Computed values

When an extra Ag atom in OSG (SiCOH) with a CH3:Si ratio of 1:3 (charge state q = +1, arithmetic mean over cells) is calculated with PBEsol on r2SCAN geometries (remark: not checked against measurements; the glass is a bond-switching model), the overall barrier to travel 10 Å from the most stable position is 0.49 eV.

We ran r2SCAN-D4//ωB97X-D3(BJ) on the gas-phase ion-pair formation e⁻ + ScCl2(NHtBu) → ScCl(NHtBu)⁺ + Cl⁻ + e⁻ (remark: not checked against measurements) and found that its 0 K thermochemical threshold energy is 7.50 eV.